Relaxed structures from a DFT study of F on N's site at the threading edge (a-type) dislocation in GaN (P63mc)

They can include metastable forms and reference structures, such as a clean host or a free molecule. Learned potentials proposed many of the starting structures, and made any amorphous part.

The defect in the dipole's cell (FGa340N339), relaxed in r2SCAN:
680
Lattice="27.1054 0 -0.0001 1.511 27.6512 -0.0001 0 0 10.3674" pbc="T T T"
Ga 19.521 7.006 0
Ga 22.721 7.028 -0.001
Ga 17.967 9.794 0.007
Ga 21.074 9.759 0.01
Ga 24.171 9.838 0.008
Ga 14.906 9.94 0.003
Ga 27.199 10.041 0.003
Ga 11.892 10.128 0
Ga 19.502 12.506 0.018
Ga 22.596 12.529 0.018
Ga 16.486 12.689 0.01
Ga 25.599 12.761 0.01
Ga 13.494 12.893 0.003
Ga 1.451 13.053 0.002
Ga 10.524 13.123 -0.001
Ga 18.038 15.419 0.032
Ga 24.032 15.464 0.033
Ga 15.069 15.658 0.009
Ga 26.99 15.761 0.01
Ga 12.076 15.863 0.002
Ga 2.9 15.973 0.003
Ga 9.046 16.015 0.001
Ga 5.97 16.056 0
Ga 16.71 18.417 0.008
Ga 25.35 18.479 0.009
Ga 13.698 18.607 0.004
Ga 1.274 18.685 0.005
Ga 10.623 18.748 0.001
Ga 4.378 18.797 0.001
Ga 7.507 18.817 0
Ga 18.822 21.156 0.008
Ga 23.238 21.179 0.007
Ga 15.565 21.294 0.002
Ga 26.51 21.341 0.002
Ga 21.032 23.714 0.006
Ga 17.513 23.911 0.001
Ga 24.559 23.931 0.001
Ga 21.037 15.041 0.108
Ga 19.523 18.239 0.094
Ga 22.538 18.26 0.097
N 5.212 7.798 1.949
N 6.78 7.809 1.95
N 14.907 9.958 1.949
N 11.878 10.148 1.945
N 27.21 10.057 1.945
N 3.034 10.378 1.924
N 8.943 10.421 1.922
N 5.987 10.651 1.899
N 19.527 12.564 1.95
N 22.572 12.585 1.949
N 25.58 12.777 1.948
N 13.51 12.917 1.947
N 1.434 13.068 1.94
N 10.533 13.137 1.938
N 4.437 13.294 1.929
N 7.526 13.316 1.929
N 26.971 15.781 1.949
N 12.088 15.88 1.944
N 2.885 15.99 1.941
N 9.058 16.032 1.939
N 5.969 16.069 1.939
N 16.699 18.433 1.944
N 25.358 18.491 1.943
N 13.687 18.619 1.945
N 1.282 18.693 1.944
N 4.382 18.8 1.944
N 7.51 18.82 1.944
N 10.624 18.756 1.944
N 18.587 21.152 1.936
N 23.466 21.172 1.936
N 26.58 21.338 1.95
N 2.679 21.481 1.95
N 5.899 21.549 1.95
N 19.521 1.534 1.959
N 16.189 1.591 1.96
N 22.86 1.578 1.96
N 12.815 1.749 1.959
N 26.253 1.729 1.959
N 2.561 1.911 1.961
N 9.421 1.927 1.962
N 5.995 2.088 1.968
N 17.881 4.282 1.957
N 21.165 4.268 1.957
N 24.474 4.339 1.957
N 14.585 4.375 1.957
N 0.731 4.498 1.959
N 11.242 4.539 1.96
N 4.167 4.71 1.967
N 7.819 4.729 1.968
N 19.524 7.012 1.955
N 22.733 7.034 1.955
N 16.322 7.077 1.954
N 25.955 7.148 1.954
N 13.12 7.217 1.954
N 2.093 7.364 1.95
N 9.892 7.417 1.95
N 17.978 9.818 1.951
N 21.077 9.782 1.953
N 24.169 9.861 1.95
N 16.505 12.707 1.95
N 21.036 15.295 1.958
N 18.049 15.427 1.955
N 24.02 15.471 1.955
N 15.085 15.683 1.951
N 19.58 18.105 1.954
N 22.48 18.123 1.955
N 15.491 21.296 1.951
N 12.315 21.445 1.95
N 9.114 21.535 1.95
N 21.032 23.64 1.98
N 17.505 23.887 1.965
N 24.566 23.902 1.964
N 14.132 24.061 1.957
N 27.96 24.08 1.957
N 4.2 24.222 1.956
N 10.806 24.209 1.956
N 7.507 24.267 1.956
N 19.347 26.464 1.965
N 22.718 26.464 1.965
N 15.935 26.64 1.96
N 26.146 26.639 1.96
N 2.446 26.814 1.958
N 12.551 26.815 1.959
N 5.832 26.967 1.961
N 9.179 26.968 1.961
Ga 19.914 19.971 2.537
Ga 22.139 19.989 2.535
Ga 17.848 0.678 2.586
Ga 21.194 0.676 2.587
Ga 14.468 0.831 2.587
Ga 24.589 0.827 2.587
Ga 0.891 1.002 2.588
Ga 11.082 1.006 2.588
Ga 4.309 1.172 2.586
Ga 7.679 1.174 2.586
Ga 16.214 3.438 2.588
Ga 19.52 3.38 2.588
Ga 22.832 3.422 2.588
Ga 12.878 3.588 2.588
Ga 26.188 3.565 2.588
Ga 2.485 3.75 2.592
Ga 9.497 3.769 2.591
Ga 5.996 3.966 2.592
Ga 17.906 6.118 2.592
Ga 21.135 6.102 2.592
Ga 14.682 6.214 2.59
Ga 24.376 6.173 2.591
Ga 0.532 6.329 2.589
Ga 11.447 6.376 2.588
Ga 3.82 6.528 2.589
Ga 8.174 6.551 2.59
Ga 19.517 8.84 2.6
Ga 16.397 8.91 2.597
Ga 22.652 8.861 2.6
Ga 25.762 8.975 2.598
Ga 13.32 9.054 2.595
Ga 1.703 9.183 2.596
Ga 10.289 9.244 2.594
Ga 4.612 9.551 2.588
Ga 7.378 9.568 2.586
Ga 17.97 11.638 2.605
Ga 21.057 11.596 2.608
Ga 24.139 11.68 2.605
Ga 14.938 11.793 2.598
Ga 27.159 11.891 2.597
Ga 11.942 11.995 2.592
Ga 3.011 12.194 2.592
Ga 8.972 12.239 2.59
Ga 5.989 12.405 2.59
Ga 19.487 14.36 2.627
Ga 22.598 14.382 2.627
Ga 16.484 14.531 2.605
Ga 25.597 14.599 2.605
Ga 13.516 14.762 2.595
Ga 1.446 14.895 2.596
Ga 10.526 14.968 2.592
Ga 4.45 15.097 2.594
Ga 7.507 15.119 2.592
Ga 21.036 17.088 2.618
Ga 18.034 17.24 2.612
Ga 24.036 17.281 2.613
Ga 15.12 17.531 2.598
Ga 26.947 17.619 2.599
Ga 12.111 17.719 2.592
Ga 2.865 17.813 2.593
Ga 5.953 17.891 2.591
Ga 9.051 17.857 2.591
Ga 16.974 20.27 2.595
Ga 25.09 20.32 2.595
Ga 1.123 20.522 2.588
Ga 13.852 20.457 2.588
Ga 4.31 20.631 2.587
Ga 10.689 20.59 2.587
Ga 7.504 20.652 2.587
Ga 19.154 22.942 2.592
Ga 22.911 22.96 2.592
Ga 15.754 23.129 2.584
Ga 26.325 23.166 2.584
Ga 2.567 23.316 2.585
Ga 12.428 23.283 2.585
Ga 5.866 23.387 2.586
Ga 9.143 23.374 2.585
Ga 21.031 25.556 2.585
Ga 17.594 25.729 2.587
Ga 24.477 25.741 2.586
Ga 14.201 25.901 2.586
Ga 27.89 25.916 2.586
Ga 4.17 26.065 2.585
Ga 7.506 26.113 2.585
Ga 10.834 26.055 2.585
N 19.519 3.4 4.549
N 22.83 3.446 4.549
N 16.216 3.458 4.549
N 12.887 3.606 4.548
N 26.178 3.588 4.549
N 17.911 6.13 4.545
N 21.128 6.116 4.545
N 14.709 6.219 4.542
N 24.35 6.184 4.543
N 0.449 6.326 4.539
N 11.533 6.367 4.538
N 3.562 6.492 4.519
N 8.437 6.513 4.519
N 19.516 8.844 4.543
N 16.402 8.907 4.54
N 22.644 8.864 4.542
N 13.34 9.043 4.537
N 25.743 8.97 4.538
N 1.663 9.169 4.531
N 10.333 9.225 4.531
N 4.54 9.54 4.499
N 7.453 9.557 4.499
N 17.967 11.632 4.543
N 21.056 11.596 4.546
N 24.141 11.674 4.542
N 14.938 11.783 4.539
N 27.158 11.882 4.537
N 11.942 11.978 4.536
N 3.004 12.192 4.523
N 8.979 12.235 4.522
N 5.989 12.371 4.51
N 19.495 14.346 4.549
N 22.593 14.367 4.549
N 16.493 14.526 4.543
N 25.59 14.597 4.542
N 13.516 14.745 4.539
N 1.445 14.887 4.534
N 10.522 14.957 4.532
N 4.453 15.081 4.528
N 7.5 15.102 4.527
N 21.038 17.018 4.537
N 18.077 17.243 4.534
N 23.997 17.286 4.534
N 15.147 17.515 4.542
N 26.921 17.608 4.541
N 12.119 17.705 4.538
N 2.857 17.803 4.536
N 9.049 17.845 4.536
N 5.949 17.882 4.535
N 13.903 20.447 4.547
N 28.18 20.516 4.546
N 4.294 20.63 4.543
N 10.702 20.586 4.544
N 7.502 20.652 4.542
N 2.559 23.327 4.548
N 12.435 23.29 4.549
N 5.863 23.397 4.547
N 9.143 23.383 4.547
N 7.505 26.132 4.55
N 17.845 0.702 4.553
N 21.197 0.703 4.553
N 14.468 0.855 4.551
N 24.588 0.856 4.55
N 0.889 1.031 4.552
N 11.084 1.03 4.552
N 4.313 1.205 4.556
N 7.675 1.205 4.556
N 2.47 3.768 4.556
N 9.513 3.782 4.556
N 5.996 4.029 4.568
N 20.244 19.871 4.569
N 21.815 19.882 4.569
N 17.132 20.245 4.551
N 24.936 20.298 4.55
N 19.199 22.943 4.562
N 22.869 22.962 4.562
N 15.776 23.127 4.553
N 26.304 23.168 4.552
N 21.032 25.583 4.561
N 17.599 25.746 4.554
N 24.473 25.761 4.553
N 14.204 25.919 4.551
N 27.887 25.94 4.55
N 4.172 26.09 4.551
N 10.832 26.076 4.551
Ga 4.886 7.712 5.084
Ga 7.111 7.729 5.084
Ga 16.186 1.614 5.178
Ga 19.52 1.554 5.178
Ga 22.862 1.604 5.178
Ga 12.816 1.77 5.178
Ga 26.251 1.755 5.178
Ga 2.558 1.935 5.178
Ga 9.425 1.947 5.178
Ga 5.995 2.121 5.175
Ga 17.88 4.289 5.179
Ga 21.163 4.277 5.179
Ga 14.589 4.383 5.176
Ga 24.467 4.35 5.177
Ga 0.713 4.506 5.174
Ga 11.26 4.544 5.173
Ga 4.123 4.731 5.18
Ga 7.866 4.75 5.18
Ga 19.521 7.006 5.183
Ga 22.721 7.028 5.183
Ga 16.331 7.07 5.181
Ga 25.913 7.14 5.179
Ga 13.164 7.207 5.177
Ga 1.948 7.349 5.178
Ga 10.041 7.399 5.177
Ga 17.97 9.797 5.19
Ga 21.074 9.761 5.192
Ga 24.169 9.841 5.19
Ga 14.906 9.94 5.186
Ga 27.199 10.04 5.187
Ga 11.892 10.129 5.183
Ga 3.015 10.373 5.179
Ga 8.968 10.415 5.177
Ga 5.991 10.573 5.166
Ga 19.514 12.526 5.202
Ga 22.584 12.548 5.203
Ga 16.489 12.688 5.193
Ga 25.596 12.759 5.193
Ga 13.496 12.894 5.186
Ga 1.45 13.055 5.185
Ga 10.524 13.123 5.183
Ga 4.455 13.264 5.182
Ga 7.514 13.286 5.181
Ga 21.038 15.234 5.181
Ga 18.039 15.421 5.202
Ga 24.032 15.465 5.203
Ga 15.069 15.664 5.189
Ga 26.99 15.767 5.19
Ga 12.075 15.864 5.186
Ga 2.9 15.974 5.186
Ga 9.045 16.015 5.184
Ga 5.971 16.056 5.184
Ga 19.622 18.124 5.162
Ga 22.44 18.141 5.164
Ga 16.716 18.426 5.199
Ga 25.343 18.487 5.2
Ga 13.693 18.61 5.187
Ga 1.278 18.687 5.188
Ga 10.621 18.749 5.185
Ga 4.38 18.798 5.185
Ga 7.507 18.817 5.184
Ga 18.825 21.142 5.192
Ga 23.233 21.164 5.191
Ga 15.564 21.296 5.183
Ga 26.511 21.343 5.183
Ga 2.66 21.493 5.181
Ga 9.116 21.544 5.181
Ga 12.334 21.452 5.181
Ga 5.894 21.56 5.181
Ga 21.031 23.712 5.187
Ga 17.515 23.91 5.184
Ga 24.557 23.929 5.184
Ga 14.136 24.083 5.18
Ga 27.956 24.107 5.18
Ga 4.2 24.246 5.179
Ga 10.805 24.23 5.179
Ga 7.506 24.287 5.179
Ga 19.343 26.499 5.178
Ga 22.721 26.5 5.178
Ga 15.935 26.667 5.18
Ga 26.145 26.672 5.18
Ga 2.446 26.845 5.179
Ga 12.55 26.841 5.179
Ga 5.836 26.995 5.177
Ga 9.175 26.994 5.177
N 19.521 1.534 7.143
N 16.189 1.591 7.144
N 22.86 1.578 7.143
N 12.815 1.749 7.143
N 26.253 1.729 7.142
N 2.561 1.911 7.145
N 9.421 1.927 7.145
N 17.881 4.281 7.14
N 21.165 4.267 7.14
N 24.474 4.338 7.141
N 14.585 4.375 7.141
N 0.731 4.498 7.143
N 11.242 4.539 7.143
N 19.524 7.011 7.138
N 22.734 7.033 7.138
N 16.322 7.077 7.138
N 25.956 7.147 7.138
N 13.12 7.217 7.137
N 2.093 7.364 7.134
N 9.892 7.417 7.134
N 5.212 7.798 7.133
N 6.78 7.809 7.133
N 17.977 9.816 7.135
N 21.077 9.78 7.137
N 24.17 9.859 7.133
N 14.906 9.958 7.133
N 11.878 10.148 7.128
N 27.21 10.057 7.129
N 3.034 10.378 7.107
N 8.943 10.421 7.106
N 5.988 10.651 7.082
N 19.526 12.558 7.138
N 22.573 12.58 7.138
N 16.504 12.708 7.134
N 25.58 12.778 7.132
N 13.509 12.917 7.13
N 1.435 13.068 7.123
N 10.533 13.137 7.121
N 4.437 13.294 7.113
N 7.526 13.316 7.112
N 21.037 15.273 7.135
N 18.049 15.431 7.137
N 24.019 15.475 7.137
N 15.084 15.683 7.133
N 26.972 15.78 7.131
N 12.088 15.88 7.127
N 2.885 15.99 7.124
N 9.058 16.032 7.123
N 5.969 16.069 7.123
N 19.556 18.119 7.106
N 22.503 18.137 7.106
N 16.695 18.435 7.139
N 25.362 18.493 7.139
N 13.685 18.62 7.13
N 1.285 18.693 7.129
N 4.383 18.8 7.128
N 7.51 18.82 7.128
N 10.623 18.756 7.128
N 18.586 21.154 7.124
N 23.467 21.174 7.123
N 15.49 21.297 7.135
N 26.581 21.339 7.134
N 12.315 21.445 7.134
N 2.679 21.481 7.134
N 5.899 21.549 7.134
N 9.113 21.536 7.134
N 17.505 23.887 7.149
N 24.566 23.902 7.148
N 14.132 24.062 7.141
N 27.961 24.08 7.141
N 4.2 24.222 7.14
N 10.806 24.21 7.14
N 7.507 24.267 7.14
N 19.347 26.464 7.149
N 22.718 26.464 7.149
N 15.935 26.64 7.144
N 26.146 26.639 7.143
N 2.446 26.814 7.142
N 12.551 26.815 7.142
N 5.832 26.967 7.144
N 9.179 26.968 7.145
N 5.995 2.088 7.152
N 4.167 4.71 7.151
N 7.819 4.729 7.152
N 21.032 23.639 7.162
Ga 21.036 17.088 7.499
Ga 19.914 19.958 7.677
Ga 22.14 19.975 7.675
Ga 17.848 0.677 7.77
Ga 21.194 0.676 7.77
Ga 14.468 0.831 7.771
Ga 24.589 0.827 7.771
Ga 0.891 1.002 7.772
Ga 11.082 1.006 7.772
Ga 4.309 1.172 7.769
Ga 7.679 1.174 7.769
Ga 16.214 3.438 7.771
Ga 19.52 3.379 7.772
Ga 22.832 3.422 7.772
Ga 12.878 3.588 7.771
Ga 26.188 3.564 7.772
Ga 2.485 3.75 7.776
Ga 9.497 3.769 7.775
Ga 5.996 3.966 7.776
Ga 17.906 6.118 7.775
Ga 21.135 6.102 7.776
Ga 14.682 6.214 7.773
Ga 24.376 6.172 7.775
Ga 0.532 6.329 7.773
Ga 11.447 6.376 7.772
Ga 3.82 6.528 7.773
Ga 8.174 6.55 7.774
Ga 19.517 8.839 7.782
Ga 16.396 8.909 7.78
Ga 22.652 8.86 7.782
Ga 25.762 8.974 7.781
Ga 13.32 9.054 7.778
Ga 1.704 9.183 7.78
Ga 10.289 9.244 7.778
Ga 4.612 9.55 7.771
Ga 7.378 9.568 7.77
Ga 17.969 11.636 7.783
Ga 21.057 11.594 7.789
Ga 24.141 11.678 7.783
Ga 14.938 11.794 7.781
Ga 27.159 11.891 7.779
Ga 11.941 11.994 7.776
Ga 3.012 12.194 7.776
Ga 8.972 12.239 7.774
Ga 5.989 12.405 7.774
Ga 19.491 14.359 7.784
Ga 22.595 14.381 7.784
Ga 16.485 14.533 7.784
Ga 25.595 14.602 7.783
Ga 13.516 14.762 7.777
Ga 1.446 14.895 7.777
Ga 10.526 14.968 7.775
Ga 4.45 15.097 7.777
Ga 7.507 15.119 7.776
Ga 18.041 17.246 7.782
Ga 24.029 17.288 7.782
Ga 15.118 17.529 7.775
Ga 26.949 17.617 7.776
Ga 12.109 17.719 7.775
Ga 2.867 17.813 7.777
Ga 5.954 17.891 7.775
Ga 9.051 17.856 7.775
Ga 16.975 20.272 7.776
Ga 25.089 20.322 7.775
Ga 1.123 20.523 7.771
Ga 13.852 20.457 7.77
Ga 4.31 20.631 7.771
Ga 10.689 20.59 7.771
Ga 7.504 20.652 7.771
Ga 19.155 22.941 7.771
Ga 22.909 22.959 7.77
Ga 15.755 23.129 7.766
Ga 26.324 23.166 7.767
Ga 2.567 23.316 7.768
Ga 12.428 23.283 7.768
Ga 5.866 23.387 7.769
Ga 9.143 23.374 7.769
Ga 21.031 25.555 7.768
Ga 17.594 25.729 7.769
Ga 24.477 25.741 7.769
Ga 14.201 25.901 7.77
Ga 27.89 25.917 7.77
Ga 4.17 26.065 7.769
Ga 7.506 26.113 7.769
Ga 10.834 26.055 7.769
N 17.845 0.702 9.737
N 21.197 0.703 9.737
N 14.468 0.855 9.734
N 24.588 0.857 9.734
N 0.889 1.031 9.735
N 11.084 1.029 9.736
N 4.313 1.205 9.74
N 7.675 1.204 9.74
N 19.519 3.4 9.733
N 22.83 3.446 9.732
N 16.216 3.458 9.732
N 12.887 3.606 9.732
N 26.178 3.588 9.732
N 2.47 3.767 9.739
N 9.513 3.782 9.739
N 17.911 6.13 9.728
N 21.128 6.117 9.729
N 14.708 6.219 9.726
N 24.35 6.185 9.727
N 0.449 6.326 9.722
N 11.533 6.367 9.722
N 3.562 6.492 9.702
N 8.437 6.513 9.702
N 19.515 8.846 9.727
N 16.401 8.907 9.724
N 22.644 8.866 9.726
N 13.34 9.044 9.72
N 25.744 8.97 9.721
N 1.663 9.169 9.715
N 10.332 9.225 9.714
N 4.54 9.54 9.683
N 7.453 9.557 9.683
N 17.96 11.63 9.723
N 21.056 11.599 9.73
N 24.148 11.674 9.722
N 14.937 11.784 9.723
N 27.159 11.884 9.72
N 11.941 11.978 9.719
N 3.005 12.192 9.707
N 8.978 12.235 9.706
N 5.99 12.371 9.694
N 19.493 14.356 9.721
N 22.592 14.38 9.721
N 16.501 14.531 9.725
N 25.582 14.601 9.724
N 13.517 14.743 9.722
N 1.444 14.886 9.717
N 10.523 14.957 9.716
N 4.453 15.081 9.711
N 7.5 15.102 9.711
F 21.039 16.989 9.698
N 18.141 17.24 9.719
N 23.933 17.284 9.719
N 15.158 17.506 9.722
N 26.911 17.599 9.721
N 12.124 17.704 9.722
N 2.852 17.801 9.72
N 9.05 17.845 9.72
N 5.948 17.882 9.719
N 20.249 19.838 9.734
N 21.809 19.851 9.733
N 17.141 20.235 9.735
N 24.928 20.29 9.734
N 13.907 20.443 9.731
N 28.176 20.513 9.73
N 4.293 20.629 9.727
N 10.704 20.585 9.727
N 7.502 20.651 9.726
N 19.203 22.942 9.743
N 22.865 22.963 9.743
N 15.778 23.123 9.737
N 26.303 23.165 9.736
N 2.558 23.325 9.732
N 12.436 23.288 9.733
N 5.863 23.397 9.73
N 9.144 23.382 9.731
N 21.032 25.583 9.745
N 17.599 25.745 9.737
N 24.473 25.761 9.736
N 14.204 25.918 9.735
N 27.886 25.939 9.734
N 4.171 26.089 9.735
N 7.505 26.132 9.734
N 10.832 26.075 9.735
N 5.996 4.029 9.752
Ga 4.886 7.712 10.267
Ga 7.111 7.729 10.268
Ga 5.991 10.573 10.349
Ga 16.186 1.614 10.362
Ga 19.52 1.554 10.362
Ga 22.862 1.604 10.362
Ga 12.816 1.77 10.362
Ga 26.251 1.755 10.362
Ga 2.557 1.935 10.362
Ga 9.425 1.946 10.362
Ga 5.995 2.121 10.359
Ga 17.88 4.289 10.362
Ga 21.163 4.277 10.363
Ga 14.589 4.383 10.36
Ga 24.467 4.35 10.361
Ga 0.713 4.506 10.358
Ga 11.26 4.544 10.357
Ga 4.123 4.731 10.363
Ga 7.866 4.75 10.364
Ga 16.33 7.069 10.365
Ga 25.914 7.14 10.363
Ga 13.164 7.207 10.361
Ga 1.948 7.349 10.362
Ga 10.041 7.399 10.361
Ga 3.016 10.372 10.363
Ga 8.968 10.415 10.361
Ga 4.455 13.264 10.366
Ga 7.514 13.286 10.365
Ga 2.658 21.491 10.365
Ga 9.117 21.543 10.365
Ga 12.336 21.45 10.365
Ga 5.893 21.559 10.364
Ga 14.136 24.081 10.364
Ga 27.956 24.106 10.364
Ga 4.2 24.245 10.363
Ga 10.805 24.229 10.363
Ga 7.506 24.286 10.363
Ga 19.343 26.499 10.362
Ga 22.721 26.501 10.362
Ga 15.935 26.668 10.364
Ga 26.146 26.672 10.364
Ga 2.446 26.844 10.363
Ga 12.55 26.84 10.363
Ga 5.836 26.995 10.361
Ga 9.175 26.993 10.361
